Simulation summary

1. MoCr4 (100) surface (space group I4/m, No. 87), 9.7 Å thick: r²SCAN density of states within about 0.2 eV of the Fermi level 0.859 states/eV per atom
2. Mn3Co3Si2 (11-20) surface (space group R3m, No. 160), 7.9 Å thick: HSE density of states within about 0.2 eV of the Fermi level 0.195 states/eV per atom, spin polarisation near the Fermi level 43.05 %, largest spin moment on one atom 4.161 μB
3. NiAg2Zn5 (space group I4/mmm, No. 139): HSE density of states within about 0.2 eV of the Fermi level 0.227 states/eV per atom
4. Y3ScIr4 (space group P4/mmm, No. 123): r²SCAN (remark: doubtful) density of states within about 0.2 eV of the Fermi level 0.333 states/eV per atom
5. Y3CuGa2Al3 (10-10) surface (space group P-62m, No. 189), 6.0 Å thick: HSE density of states within about 0.2 eV of the Fermi level 0.635 states/eV per atom
6. Ta2CN (space group Cmc21, No. 36): r2SCAN+rVV10 density of states within about 0.2 eV of the Fermi level 0.504 states/eV per atom
7. AgIn8 (space group I4/mmm), (100) surface, 9.8 Å film: r²SCAN density of states within about 0.2 eV of the Fermi level 0.355 states/eV per atom
8. W2MoGe2Si4 (110) surface (space group I4mm, No. 107), 6.9 Å thick: GGA-PBEsol density of states within about 0.2 eV of the Fermi level 0.722 states/eV per atom
9. IrPdCuGa (110) surface (space group F-43m, No. 216), 8.4 Å thick: optB88-vdW density of states within about 0.2 eV of the Fermi level 0.575 states/eV per atom
10. Ni2Se3 (10-11) surface (space group R-3c, No. 167), 10.0 Å thick: HISS density of states within about 0.2 eV of the Fermi level 0.331 states/eV per atom
11. YZn3, (001) film, about 10 Å thick, with Cd for the outermost Zn: GGA-PBEsol (remark: doubtful) density of states within about 0.2 eV of the Fermi level 0.522 states/eV per atom
12. LaCoAl (010) surface (space group C2/m, No. 12), 6.6 Å thick: GGA-PBEsol density of states within about 0.2 eV of the Fermi level 0.815 states/eV per atom
13. Y2IrGa3 (space group P63/mmc), (10-10) surface, 14.1 Å film: r2SCAN+SOC density of states within about 0.2 eV of the Fermi level 0.431 states/eV per atom
14. ScAu5 (10-10) surface (space group P-62m, No. 189), 8.6 Å thick: HSE density of states within about 0.2 eV of the Fermi level 0.263 states/eV per atom
15. Ti4SiBi2, thin film exposing the (101) face, thickness t ≈ 9 Å (ordered-cell indices), Sc substitution at the outermost Ti sites: r²SCAN density of states within about 0.2 eV of the Fermi level 0.573 states/eV per atom, spin polarisation near the Fermi level -2.84 %, largest spin moment on one atom 1.216 μB
16. PtCu3Zn (space group C2/m, No. 12): rMS-RPBEl density of states within about 0.2 eV of the Fermi level 0.336 states/eV per atom
17. LaPt3Sb (100) surface (space group I4mm, No. 107), 6.2 Å thick: r²SCAN density of states within about 0.2 eV of the Fermi level 0.504 states/eV per atom
18. Po (space group R-3m), (10-10) surface, 9.6 Å film: HSE density of states within about 0.2 eV of the Fermi level 0.488 states/eV per atom
19. SrLa7 (space group Immm), (010) surface, 11.4 Å film: r²SCAN density of states within about 0.2 eV of the Fermi level 1.403 states/eV per atom
20. ZrVAg (110) surface (space group P4/nmm, No. 129), 8.6 Å thick: HSE density of states within about 0.2 eV of the Fermi level 0.787 states/eV per atom
21. DyCuAl (space group P-62m, No. 189): TM density of states within about 0.2 eV of the Fermi level 1.343 states/eV per atom, spin polarisation near the Fermi level -55.69 %, largest spin moment on one atom 4.660 μB
22. YbHg (110) surface (space group Pm-3m, No. 221), 15.6 Å thick: r²SCAN (remark: doubtful) density of states within about 0.2 eV of the Fermi level 2.215 states/eV per atom
23. Mg2Y3Sc, thin film exposing the (101) face, ~14 Å thick ({301} of the parent tetragonal lattice): r²SCAN density of states within about 0.2 eV of the Fermi level 1.458 states/eV per atom
24. Co2Pt4CuAl (010) surface (space group Cm, No. 8), 5.4 Å thick: HSE density of states within about 0.2 eV of the Fermi level 0.360 states/eV per atom, spin polarisation near the Fermi level 18.63 %, largest spin moment on one atom 2.521 μB